Compound; Symmetry; Case; Functional; Remark; Energy of substitution [eV]
Ni2Pt9Rh; P4/mmm, tetragonal; Cu_Ni, on 1 of 8 sublattice sites; PBEsol; -; -0.17
Cu2Se4SiZn; Pmn21, orthorhombic; Bi_Si, on 1 of 4 sublattice sites; r2SCAN; -; 1.56
Au4Y; C2/m, monoclinic; Cd_Au, on 1 of 24 sublattice sites; PBEsol; -; 0.15
α2-AlTi3; -; Pb_Ti, on 1 of 18 sublattice sites; r2SCAN; -; 0.88
Pt4S2Se3Te3; -; Bi_Te (site 1 of 3) in a sheet, on 1 of 6 sublattice sites; PET-OMAD-S (machine-learned potential); doubtful: it includes the strain energy of another functional's geometry; -0.03
Cu2S4SnZn; I-42m, tetragonal; Mo_Zn, on 1 of 5 sublattice sites; r2SCAN; -; 2.32
As4GaIn3; Cm, monoclinic; Al_Ga (site 1 of 2), on 1 of 6 sublattice sites; r2SCAN+rVV10; doubtful: it includes the strain energy of another functional's geometry; -0.36
thortveitite-type Ge2In2O7; -; Ca_In, on 1 of 6 sublattice sites; r2SCAN; -; -1.25
Ba2Ga4Pd3Pt; C222, orthorhombic; Li_Ga (site 2 of 3), on 1 of 12 sublattice sites; r2SCAN-L; doubtful: it includes the strain energy of another functional's geometry; 0.21
Ge2SiN4; R3m; Ga substituting for Si (4-fold site), 1 in 4; PBEsol; -; 2.53
BaCa2PtSr; P2/m, monoclinic; Zr_Ca, on 1 of 12 sublattice sites; vdW-DF-C09; doubtful: it includes the strain energy of another functional's geometry; 1.12
β-Mg2Si; -; Bi_Si, on 1 of 16 sublattice sites; optB88-vdW; doubtful: it includes the strain energy of another functional's geometry; 0.22
Ge6SSeTe4; Pm; Ga substituting for Ge (next to 1 S and 5 Te), 1 in 24; HSE06; -; -0.16
CaCu2AlS4; I-42m; Cd substituting for Al, 1 in 4; r2SCAN; -; 2.57
In2SnS; I-42d; As substituting for Sn, 1 in 8; r2SCAN+D3(BJ)+SOC; doubtful: it includes the strain energy of another functional's geometry; -0.17
BaTiO3; Pm; Si substituting for O (next to 1 Ti), 1 in 18; r2SCAN; -; 9.95
Ba2Pd3Ga4Sn; C222; Zn substituting for Ga (site 1 of 3), 1 in 12; r2SCAN; -; 0.29
montroydite (HgO); Pnma; As substituting for Hg, 1 in 16; LDA; doubtful: it includes the strain energy of another functional's geometry; -0.72
LaSF; P-6m2; Se substituting for F, 1 in 18; SevenNet-l3i5 (machine-learned potential); -; 6.48
Hf6CuZn5; C2/m; Au substituting for Zn (site 1 of 3), 1 in 10; r2SCAN+SOC; doubtful: it includes the strain energy of another functional's geometry; -0.39
GeO4Ti; Pmc21, orthorhombic; N_O (next to 2 Ge and 1 Ti), on 1 of 16 sublattice sites; PBEsol; -; 4.84
As4In2MgSn; I-42m, tetragonal; Ag_Mg, on 1 of 5 sublattice sites; HSE06; -; 2.23
AgAlO2; P63/mmc, hexagonal; Fe_Al, on 1 of 8 sublattice sites; HSE06; -; 3.78
InGaN2; Pc; As substituting for N (site 3 of 4), 1 in 16; r2SCAN; -; 1.62